DFT results

[GGA-PBEsol] η-AuSn4 (space group Ccce, No. 68), uniaxial [100] strain of +3%: DOS within ~0.2 eV of EF = 0.470 states/eV per atom, applied uniaxial stress (σ > 0 for tension) = 1.833 GPa
[AM05] BaFe2C2 (space group I4/mmm, No. 139): DOS within ~0.2 eV of EF = 0.649 states/eV per atom
[GGA-PBEsol] ZrIr7 (space group Fm-3m, No. 225): DOS within ~0.2 eV of EF = 0.728 states/eV per atom, G_Hill = 201.2 GPa, E_Hill = 504.0 GPa, C11 = 543.8 GPa, C12 = 237.6 GPa, C44 = 241.5 GPa
[r²SCAN] ZrAgGa2 (space group P4/mmm, No. 123): DOS within ~0.2 eV of EF = 0.327 states/eV per atom, average electron speed at the Fermi level = 6.777 10⁵ m/s, isotropically averaged Drude plasma energy = 5.131 eV, unscreened plasma energy in the basal plane = 4.688 eV, intraband plasma frequency ωp (E ∥ c) = 5.919 eV, direction-averaged resistivity scaling figure of merit (ρ0λ) = 14.70 10⁻¹⁶ Ω m²
[HSE] CaAlLaGa (space group F-43m), on the lattice of CaMgLaGa: DOS within ~0.2 eV of EF = 0.644 states/eV per atom, average electron speed at the Fermi level = 5.746 10⁵ m/s
[GGA-PBEsol] Mg2Pd3Sb (space group P-3m1, No. 164), +2.4% (0001) biaxial strain, out-of-plane dimension fixed: DOS within ~0.2 eV of EF = 0.348 states/eV per atom, direction-averaged in-plane stress σip (positive for tension) = 5.742 GPa
[optB88-vdW] MgPt5P (space group P4/mmm, No. 123): DOS within ~0.2 eV of EF = 0.446 states/eV per atom
[optB88-vdW] La3As2Bi (space group P-3m1, No. 164): DOS within ~0.2 eV of EF = 0.203 states/eV per atom
[HSE] TiRu2RhAl2 (space group Cmmm, No. 65), uniaxial [010] strain of +1.2%: DOS within ~0.2 eV of EF = 0.240 states/eV per atom, E(ε) − E(0) = 1.820 meV atom⁻¹, applied uniaxial stress (σ > 0 for tension) = 3.660 GPa
[HSE] Sc3Ga (space group I4/mmm, No. 139): DOS within ~0.2 eV of EF = 0.373 states/eV per atom, average electron speed at the Fermi level = 3.291 10⁵ m/s
[HSE] HfCuNiAl (space group F-43m, No. 216): DOS within ~0.2 eV of EF = 0.277 states/eV per atom, average electron speed at the Fermi level = 5.629 10⁵ m/s
[HISS+SOC] WOF3 (space group Cmcm): DOS within ~0.2 eV of EF = 0.178 states/eV per atom
[r2SCAN+SOC] HfWZr2C4 (space group Pmmm, No. 47): DOS within ~0.2 eV of EF = 0.314 states/eV per atom
[r²SCAN] Ca2CuO3 (space group Immm, No. 71), (100) biaxial strain, ε = -1%: DOS within ~0.2 eV of EF = 0.113 states/eV per atom, E(ε) − E(0) = 2.989 meV atom⁻¹, direction-averaged in-plane stress σip (positive for tension) = -3.936 GPa
[GGA-PBEsol] AlSe (space group Fm-3m, No. 225): DOS within ~0.2 eV of EF = 0.445 states/eV per atom, average electron speed at the Fermi level = 8.796 10⁵ m/s
[OFR2] MgAl5 (space group P-62m, No. 189) (remark: doubtful): DOS within ~0.2 eV of EF = 0.417 states/eV per atom
[HSE] TiPdCu (space group I4mm), on the lattice of HfPdCu: DOS within ~0.2 eV of EF = 0.385 states/eV per atom, average electron speed at the Fermi level = 4.537 10⁵ m/s
[r²SCAN] InCuAsO4 (space group I-4, No. 82), same cell size and shape as AgCuAsO4: DOS within ~0.2 eV of EF = 0.224 states/eV per atom
[MS-PBEl] OsGa (space group Pm-3m, No. 221), same cell size and shape as FeGa: DOS within ~0.2 eV of EF = 0.611 states/eV per atom, average electron speed at the Fermi level = 7.202 10⁵ m/s
[revTPSS] AuNiP (space group P4/nmm, No. 129): DOS within ~0.2 eV of EF = 0.670 states/eV per atom
[r²SCAN] InGa (space group P-6m2): DOS within ~0.2 eV of EF = 0.427 states/eV per atom, average electron speed at the Fermi level = 14.52 10⁵ m/s
[HSE] MnFe2Pd3 (space group P4/mmm), on the lattice of MnFe2Co3: DOS within ~0.2 eV of EF = 0.414 states/eV per atom, spin polarisation in the vicinity of the Fermi level = -54.79 %, highest spin moment of any atom = 4.193 μB
[r2SCAN+rVV10] WPt (space group Amm2, No. 38): DOS within ~0.2 eV of EF = 0.528 states/eV per atom
[HSE] TiTaNi (space group Fmmm, No. 69): DOS within ~0.2 eV of EF = 0.687 states/eV per atom